Calculated properties

r2SCAN+rVV10 gives Ba4Bi2O (space group I4/mmm) a density of 6.33 g/cm³ and an atomization energy per atom of 4.13 eV per atom.